Within PBEsol, the YSeO3F (010) surface (#11) (3.5 Å film) is found to have an ionization energy of 6.4 eV.